DFT results

When an O atom (bonded to 1 In, 1 Ga and 1 Zn; 3.54 Å from the defect) at interstitial H (charge -1; as H on metal; nearest metals In at 1.7 Å, Zn at 2.7 Å, In at 2.7 Å, Zn at 3.9 Å and Ga at 3.9 Å) in amorphous InGaZnO4 of low density (5.53 g/cm³) is calculated with DFT-r2SCAN (remark: such values missed their lab check; a learned potential made the glass; usually not the lowest form at this charge; includes a lasting rearrangement of the glass), the quadrupole coupling C_Q of ¹⁷O is 4.82 MHz and the field-gradient asymmetry η is 0.44.